Simulation summary

Q: What does HSE06+BSE give for Tl2ZnF4 [I4/mmm] (on the lattice of K2ZnF4)?
A: The refractive index at 589 nm with excitons is 2.184.

Task: estimate the HSE06+BSE result for γ-O7Si2Y2.
Answer: refractive index at 589 nm with excitons 1.828
Experiment gives O7Si2Y2 (phase not stated) a refractive index of 1.744 (at 589 nm, greatest principal value).

Task: estimate the HSE06+BSE result for Ga4MgO7 [C2/c, monoclinic] (under 3 GPa).
Answer: refractive index at 589 nm with excitons 1.891

Task: estimate the HSE06+BSE result for AsN6PZn4 [Cm, monoclinic].
Answer: refractive index at 589 nm with excitons 2.379

Task: estimate the HSE06+BSE result for CaCsFI3Rb [Imm2, orthorhombic].
Answer: refractive index at 589 nm with excitons 1.975

Task: estimate the HSE06+BSE result for BaO8P2Si [C2/m, monoclinic] (uniaxially strained by -3% along [010]).
Answer: refractive index at 589 nm with excitons 1.726

Q: What does HSE06+BSE give for delafossite AlCuO2 [R-3m, rhombohedral]?
A: The refractive index at 589 nm with excitons is 2.463.

Q: What does HSE06+BSE give for ordered Mg0.75Zn0.25O [Pmmm, orthorhombic] (biaxial ε∥ = -1.2%, (001) plane)?
A: The refractive index at 589 nm with excitons is 1.910.

Task: estimate the G0W0+BSE result for rock-salt MgSe (+5.4% shear, axes [110] and [001]).
Answer: refractive index at 589 nm with excitons 2.693
In experiments on unstrained MgSe (rock salt, Fm-3m), the refractive index is 2.44 (at 589 nm).

Task: estimate the HSE06+BSE result for ringwoodite (Mg2O4Si) (uniaxially strained by -3% along [111]).
Answer: refractive index at 589 nm with excitons 1.740
As measured, unstrained Mg2O4Si (olivine) has a refractive index of 1.651 (at 589 nm, mean index).

Q: What does G0W0+BSE give for CN2Zn [R-3m, rhombohedral]?
A: The refractive index at 589 nm with excitons is 2.155.

Q: What does HSE06+BSE give for ordered Ga0.5Al0.5N [P4/nmm, tetragonal] (under 2 GPa)?
A: The refractive index at 589 nm with excitons is 2.468.